Computed values

Within r2SCAN+rVV10, a top Zr atom (originally bonded to 6 F) carrying 1 I (the surface has 1 F fewer) on amorphous form of ZrF<sub>4</sub> (1.39 nm² slab cell) (remark: one site of one small amorphous model) is found to have a Zr Bader charge of 2.70 e, a displacement of the Zr atom away from the surface of 0.00 Å, a shortest bond length between the Zr atom and the surface of 2.02 Å and a residual coordination number of the Zr atom to the surface of 5. A top Zr atom (originally bonded to 6 F; already out on the surface, 6.4 Å from its lattice site) carrying 4 NH2 (the surface has 4 F fewer) on fluorinated monoclinic ZrO<sub>2</sub>(-111) surface at a F coverage of 18.0 nm⁻² (after surface restructuring, in a cell of 1.33 nm²) was studied in r2SCAN+rVV10 (remark: a state may be metastable; includes a rearrangement of the surface; the surface has many rebuilt forms, and lower ones may exist; the surface is metastable, as it has a lower form), where its Zr Bader charge equals 2.63 e, its sum of the Bader charges of the ligands equals -2.24 e, its displacement of the Zr atom away from the surface equals -0.74 Å, its shortest bond length between the Zr atom and the surface equals 2.35 Å and its residual coordination number of the Zr atom to the surface equals 1.